Simulation summary

Pu₂SOF₂ (space group P4̄m2, tetragonal), P4̄m2 configuration, 100% heteroatomic pairs | DFT-r2SCAN | net magnetization 1.67 μB per atom
Ca2RuAgO6 (space group R3) | HLE16 | net magnetization 0.10 μB per atom
MnSi (space group P2₁3, cubic), lattice fixed to that of WSi | DFT-r2SCAN | net magnetization 1.27 μB per atom [experimental value: unstrained MnSi (phase not stated): saturation moment per atom = 0.2 μB (spontaneous moment from magnetization)]
AsNi₂GaO₆ (space group R3, rhombohedral) | DFT-PBEsol | net magnetization 0.00 μB per atom
LiEuBi (space group P63/mmc), on the lattice of LiBaBi | DFT-PBEsol | net magnetization 2.33 μB per atom
Ba₂MnB₂O₆ (space group C2/m, monoclinic), FM ordering | vdW-DF-cx | net magnetization 0.45 μB per atom
Co₂NiSn (space group P4/mmm, tetragonal), lattice fixed to that of Pd₂NiSn | WC | net magnetization 0.58 μB per atom
Ce₂FeGe₄ (space group Amm2, orthorhombic), uniaxially strained by +2% along [100] | rMS-RPBEl | net magnetization 0.26 μB per atom
MnMo5 (space group Cmmm) | OFR2 (remark: not the ground state) | net magnetization 0.36 μB per atom
Sr₄CuO₅ (space group I4/m, tetragonal) | DFT-r2SCAN | net magnetization 0.10 μB per atom
MnAl₂Ga (space group P6₃/mmc, hexagonal), parallel spins | WC | net magnetization 0.31 μB per atom
Sc₃Ag₃VTe₈ (space group R3̄m, rhombohedral), at 1.5 GPa | DFT-r2SCAN | net magnetization 0.11 μB per atom
Au₂MnGeSe₄ (space group I4̄2m, tetragonal) | DFT (LDA) | net magnetization 0.60 μB per atom
Mn₂Co₃Zn (space group P3̄m1, trigonal) | HLE17 | net magnetization 1.89 μB per atom
Hf2MnSe3S3 (space group Cm) | DFT (LDA) | net magnetization 0.33 μB per atom
MnMoAs₂ (space group Pmn2₁, orthorhombic), moments aligned ↑↑↓↓ | DFT-PBEsol | net magnetization 0.00 μB per atom
OsPt₄Ni₃ (space group I4/mmm, tetragonal) | AM05 | net magnetization 0.23 μB per atom
HoAs₂O₄Cl (space group P4/mmm, tetragonal) | DFT-PBEsol | net magnetization 0.50 μB per atom
CoPtNi (space group P3m1), +3% biaxial strain in the (11-20) plane | DFT-PBEsol | net magnetization 0.93 μB per atom
MnFe₅CoGe (space group Pm, monoclinic) | DFT-PBEsol | net magnetization 1.76 μB per atom
GdRu2GeSi (space group I4mm) | DFT-r2SCAN | net magnetization 1.43 μB per atom
Fe5Pt4Ni (space group P4/mmm), +1.5% uniaxial strain along [001], other dimensions held | DFT-PBEsol | net magnetization 1.61 μB per atom
Cu₂Ni₂TeO₆ (space group C2/m, monoclinic) | vdW-DF-cx+U | net magnetization 0.36 μB per atom
Co₃Pd₂Pt₃ (space group P3m1, trigonal) | r2SCAN+rVV10 | net magnetization 0.98 μB per atom
Co₂PtGaGe (space group Amm2, orthorhombic), at 6 GPa | MS-PBEl | net magnetization 0.00 μB per atom
Heusler CrNi₂Al | LDA (VWN) | net magnetization 0.77 μB per atom
CrMo₂O₈ (space group P3̄m1, trigonal) | DFT (LDA) | net magnetization 0.18 μB per atom
Zr₃VSe₈ (space group R3̄m, rhombohedral) | DFT (LDA) | net magnetization 0.09 μB per atom
EuAgSF (space group P4/nmm) | DFT-r2SCAN | net magnetization 1.74 μB per atom
CoNi₅ (space group P4/mmm, tetragonal), biaxial ε∥ = +1.5%, (001) plane | DFT-r2SCAN | net magnetization 0.92 μB per atom
LaFeO₃ (space group R3̄c, rhombohedral), ↑↓↑↓ spin order | HSEsol | net magnetization 0.00 μB per atom [experimental value: LaFeO3 (orthorhombic perovskite, Pnma): saturation moment per atom = 0.0088 μB (single crystal, in a saturating field, weak ferromagnetic moment of canted antiferromagnet)]
Y₆OsO₁₂ (space group R3̄, rhombohedral) | LAK | net magnetization 0.11 μB per atom